Computed values

Calculations on a surface Si atom (bonded to N and 3 Si; 1.7 Å below the surface's top heavy atom; one of 4 alike) of Si(100)-(2×1) slab with one NH2 at the same end of every dimer in a row and one H at the opposite end with r²SCAN ΔSCF on r²SCAN+rVV10 geometries yield a Si 2p3/2 binding energy (referenced to the vacuum level, calibrated to one measured line) of 103.94 eV, a Si 2p3/2 binding energy shift relative to the substrate peak of 0.69 eV, an initial-state contribution to the substrate-referenced silicon 2p3/2 binding-energy shift of 0.36 eV and a Si 2p3/2 core-level shift from the substrate line (final-state part only) of 0.33 eV. Calculations on a surface Si atom (bonded to 3 O, and to C of the adsorbate; 1.4 Å below the adsorbate-free surface's top heavy atom) beside reacted InMe3 (split into C2H6In (on O) and CH3 (on Si)) on amorphous SiO2 after drying, with 1.4 free OH/nm² and exposed, strained Si centers (adsorbed at an areal density of 0.69/nm²) with PBEsol ΔSCF on r²SCAN+rVV10 geometries (remark: its lab check passed, but had no case like this; one small patch, and a learned potential made the glass; the surface is metastable, as it has a lower form; other products may be lower) yield a Si 2p3/2 binding energy (referenced to the vacuum level of the adsorbate-free surface, calibrated to one measured line) of 108.25 eV and a Si 2p3/2 binding energy shift relative to the substrate peak of -0.32 eV.